rev-vdW-DF2 gives AlMe2(OiPr) adsorbed on W(110), with half a layer of O in threefold hollows (2×1) (coverage 0.88 per nm², intact) (remark: at best metastable, as a reacted form is lower in r2SCAN+rVV10) a shortest O_ads–W_surf bond distance of 2.12 Å.
r²SCAN+rVV10 predicts that O₃ adsorbed on the bare W₂N(001) surface (tetragonal, β-Mo₂N structure) (coverage 0.68 per nm², intact) (remark: the surface is metastable, as it has a lower form; at best metastable, as a reacted form is lower in r2SCAN+rVV10) has a shortest O_ads–W_surf bond distance of 2.12 Å and a largest-magnitude change in O-O bond length on adsorption (signed) of 0.193 Å.